With r2SCAN, we obtain for Ge3Sn3Pb2 [C2] (remark: doubtful: the cell and its end members may not have kept one structure) an energy of mixing from Ge3Sn5 and Ge3Pb5 in the Fmm2 structure of 13.13 meV/atom.